Within r2SCAN on r2SCAN+rVV10 geometries, a surface O atom (bonded to Si, and to Hf of the adsorbate; 0.3 Å below the adsorbate-free surface's top heavy atom) beside the adsorbed product of the step O-Hf(NEtMe)3* + N2H4 → O-Hf(NEtMe)2(NHNH2)* + HNEtMe (earlier: Hf(NEtMe)4 binds at O-H and loses NEtMe as HNEtMe) on (101) surface of α-cristobalite SiO<sub>2</sub> with a single-silanol density of 4.9 nm⁻² (at a coverage of 0.61/nm²) (remark: the product may have lower forms) is found to have an atoms-in-molecules (AIM) charge on O in the ground state of -1.48 e and a final-state partial charge on O from Bader analysis, including the charge of the core hole of -0.84 e.
Within r2SCAN on r2SCAN+rVV10 geometries, a surface O atom (bonded to 2 Hf, and to Ru of the adsorbate; 0.7 Å below the adsorbate-free surface's top heavy atom) beside the adsorbed product of the step O-H* + Ru(EtCp)2 → O-Ru(EtCp)* + EtCpH on hydroxylated monoclinic HfO<sub>2</sub>(-111) surface (2.3 terminal OH/nm², 2.3 bridging OH/nm²) (at a coverage of 0.76/nm²) (remark: the product may have lower forms) is found to have an atoms-in-molecules (AIM) charge on O in the ground state of -1.21 e and a final-state partial charge on O from Bader analysis, including the charge of the core hole of -0.76 e.
A surface O atom (bonded to 5 Al; 2.2 Å below the adsorbate-free surface's top heavy atom; one of 2 alike) beside reacted AlHMe2 (split into CH3Al (on O), H (on Al) and CH3 (on Al)) on clean α-Al<sub>2</sub>O<sub>3</sub>(0001) surface (at a coverage of 0.73/nm²) was studied in r2SCAN on r2SCAN+rVV10 geometries (remark: other products may be lower), where its atoms-in-molecules (AIM) charge on O in the ground state equals -1.70 e, its final-state partial charge on O from Bader analysis, including the charge of the core hole equals -0.99 e and its difference between the highest and lowest initial-state O 1s shifts of like atoms equals 0.13 eV.